Cs2CeY2S6 (space group C2/m, monoclinic) was studied in r2SCAN+rVV10, where its shortest Ce–S bond length equals 2.73 Å, its shortest Y–S bond length equals 2.75 Å and its shortest Cs–S bond length equals 3.50 Å. MgPd3Sn (space group C2/c, monoclinic) was studied in r²SCAN, where its shortest Mg–Pd bond length equals 2.68 Å and its shortest Pd–Sn bond length equals 2.68 Å.